Calculated properties

LDA predicts that the (110) surface of fluorite CdF2 (Fm-3m) (3.8 Å film) has an ionization energy of 8.3 eV. Experimentally, CdF2 (Fm-3m) has an ionisation energy of 11.7 eV (photoemission threshold, UPS).
GGA-PBEsol predicts that monoclinic Ge2N2O(010) surface (#9) (film thickness 8.1 Å) has an ionization energy of 6.6 eV.
GGA-PBE predicts that rhombohedral CdZnSeTe(11-20) surface (#160) (film thickness 6.3 Å) has an ionization energy of 5.3 eV.
r2SCAN+rVV10 gives a 2D form of rhombohedral WSSe (#160) (2-layer) (remark: doubtful) an ionization energy of 4.6 eV.